DFT results

Compound & Symmetry & Case & Functional & Result \\
\hline
Ag$_3$Mg$_4$ & I4/mmm & (110) surface & r2SCAN & vacuum work function 4.08 eV \\
MgNiF6 & R-3 & - & r2SCAN & electronic contribution to the dielectric constant from r2SCAN 2.98 \\
HfZr5N5 & C2/m & - & r2SCAN & heat of formation -1.80 eV per atom \\
Y$_2$GeI$_2$ & R$\bar{3}$m & - & r2SCAN+D4 & heat of formation -1.45 eV per atom \\